DFT results

With PET-OMAD-S (machine-learned potential), we obtain for In<sub>5</sub>AlAs<sub>4</sub>Sb<sub>2</sub> (space group P3m1, no. 156) a VRH shear modulus G of 22.69 GPa, a Hill-averaged Young's modulus of 59.09 GPa, an elastic stiffness c11 of 82.50 GPa, an elastic stiffness c12 of 34.21 GPa, an elastic stiffness c13 of 30.14 GPa and an elastic stiffness c33 of 93.97 GPa.